formula; theory; remark; log10 of the desorption rate constant in s⁻¹ (200 °C); log10 of the desorption rate constant in s⁻¹ (300 °C); log10 of the desorption rate constant in s⁻¹ (400 °C)
NiCp(NO) adsorbed on Al-terminated NiAl(100); detailed balance with unit sticking on optB88-vdW//rev-vdW-DF2; "the same calculation in rev-vdW-DF2 missed its lab check on binding energies; an adsorbate's ring lies on the surface, and has nearly left its metal"; -25.3; -17.7; -12.4
adsorbed AlHF2 on Al/Ru-terminated RuAl(110); detailed balance with unit sticking on RPBE//rev-vdW-DF2; the same calculation in rev-vdW-DF2 missed its lab check on binding energies; -4.7; -1.0; 1.6